PBEsol on rescaled r2SCAN geometries run on titanium disilicide (space group Fddd), unsupported (111) film with a thickness of 1.24 nm, made, with a the shortest axis and c the longest, 20 atomic layers, both faces Si-terminated and cut 0.28 Å above the next Si layer, with 4.4 F atoms/nm² adsorbed in an ordered layer on the top face (remark: not checked against measurements; for the clean film: partly reconstructed from the ideal cut) finished: E_ads per F atom (vs. ½ F2, negative = exothermic, ZPE excluded) = -3.96 eV